First-principles data

Within DD-r2SCAN, Ni on Sn's site in rutile SnO2 [P42/mnm] (net spin 3 μB at charge -1 and 2 μB at charge -2) (remark: the spin is unsure; such barriers missed their lab check, and real ones can be far lower) is found to have a classical capture barrier from the configuration-coordinate curves (electron capture at charge -1) of 0.24 eV, a Marcus capture barrier (electron capture at charge -1) of 0.23 eV, a classical capture barrier from the configuration-coordinate curves (hole capture at charge -2) of 0.81 eV and a Marcus capture barrier (hole capture at charge -2) of 0.78 eV. Vanadium substituting for Si in 3C-SiC [F-43m] (spin magnetic moments of 0 and 1 μB in charge states +1 and 0, respectively) was studied in HISS (remark: from an extrapolated curve; such barriers missed their lab check, and real ones can be far lower), where its classical capture barrier from the configuration-coordinate curves (electron capture at charge +1) equals 0.94 eV. Within HISS, Be on Ga's site next to a vacancy of Ga in zinc-blende GaAs [F-43m] (net spin 0 μB at charge 0 and 1 μB at charge -1, in a metastable form at charge -1) (remark: the same atoms are lower as another defect; the spin is unsure; may be a broken-symmetry spin state; from an extrapolated curve; such barriers missed their lab check, and real ones can be far lower) is found to have a classical capture barrier from the configuration-coordinate curves (hole capture at charge -1) of 0.08 eV. A N(i)-O(i) pair in Si-I (spin magnetic moments of 1 and 0 μB in charge states 0 and -1, respectively) was studied in DD-r2SCAN (remark: one charge is never the lowest (negative U); such barriers missed their lab check, and real ones can be far lower), where its classical capture barrier from the configuration-coordinate curves (electron capture at charge 0) equals 0.01 eV, its Marcus capture barrier (electron capture at charge 0) equals 0.01 eV and its Marcus capture barrier (hole capture at charge -1) equals 0.87 eV.